Simulation summary

low-cristobalite SiO2(101) (single-silanol coverage: 4.9 nm⁻²), band of the Si-O stretch of OH bonded to Si (one mode per cell) at the reacting site before the step O-HfCl(OH)2* + H2O → O-Hf(OH)3* + HCl (earlier: HfCl4 binds at O-H and loses Cl as HCl, then H2O replaces the grafted group's Cl with OH, releasing HCl (twice)), 1.6 nm² cell / r2SCAN+rVV10 (remark: not checked against measurements) / infrared band strength per cell for out-of-plane polarisation: 55 km/mol